Calculated properties

formula  case  method  result
aqueous Mo–O cleavage intermediate of MoO2(OH)-OMoO2OH (cluster model for MoO3) with F⁻ as the attacking species  2 further explicit waters, etchant at 1 mol/L, a path on which the metal first binds the new group; at this point: with the bond whole and a new group other than water on the metal  B3LYP-D4/C-PCM  Mo(central)–O(leaving) bond length 1.901 Å; molybdenum–fluorine distance in the new bond 1.934 Å; ∠(new bond, bond to LG) 151 deg
intermediate 3 for the HF2⁻-mediated scission of the Mo–O bond in MoO2(OH)–OMoO2OH (model cluster for MoO3) in water  2 further explicit waters, etchant at 1 mol/L, a path on which the metal first binds the new group; at this point: with the bond whole and a new group other than water on the metal  B3LYP-D4/C-PCM  Mo(central)–O(leaving) bond length 2.314 Å
MoOF4(g) + CH3CH(CH3)OH(g) → MoO(CH3CH(CH3)O)F3(g) + HF(g)  -  ωB97X-D3(BJ)  r_Mo–O (new bond in product 1) 1.82 Å; Mo-O Mayer BO (bond formed, product 1) 1.10; charge on Mo in the first product from Hirshfeld population analysis 1.05 e; distance between the newly bonded H and F atoms in the second product 0.93 Å; Mayer bond order of the second product's new hydrogen–fluorine bond 0.97